{"formula": "HfTa3Ti6Ir2", "sg": "R3m", "xc": "MACE-MPA-0 (machine-learned potential)", "shear modulus (VRH average) [GPa]": 54.58, "Hill-averaged Young's modulus [GPa]": 145.6, "highest phonon frequency at q = 0 for the cell used in the calculation [cm^-1]": 231.0, "Ta₂Ti₃Ir–Hf₂Ti₃Ir mixing energy (R3̄m endmembers as reference) [meV per atom]": -4.451, "Poisson's ratio (Voigt–Reuss–Hill average)": 0.334, "speed of sound (longitudinal, polycrystalline) [km/s]": 4.410}